We ran RPBE on Mo impurity at the Σ9 (114)[1-10] symmetric tilt grain boundary in body-centered cubic W (areal solute density 1/0.85 nm⁻²) (remark: the same calculation in r2SCAN missed its lab check) and found that its energy change on moving the solute from a substitutional site in bulk W to the most stable segregation site is -0.18 eV.